Simulation summary

r2SCAN meta-GGA run on As1 Bi1 Sb2 Sn2 Zn2 (#1) finished: energy of mixing from ZnSnAsSb and ZnSnBiSb in the Cc structure = 8.621 meV/atom